Computed values

With r2SCAN on HSE06 geometries, we obtain for a scandium substitutional on zirconium adjacent to a lanthanum substitutional on zirconium in baddeleyite (ZrO₂) (charge -1, spin 1/2, about C1 symmetry, nucleus: Zr with 7 O at 2.06 to 2.23 Å, 3.11 Å from the atom with the most spin) (remark: this charge is never the stable one; the isotropic part is numerically unsure by about 3 MHz; the isotropic part lacks core polarization; in a test radical the isotropic part was over 25% off the all-electron value) an a_iso(⁹¹Zr) of 5.01 MHz.